DFT results

NaLi3Ta4O12 (space group #155) by r2SCAN -> E_form -2.95 eV per atom
WHfMoReSe8 (space group #25) by r2SCAN+rVV10 (remark: doubtful: it includes the strain energy of another functional's geometry) -> E_form -0.66 eV per atom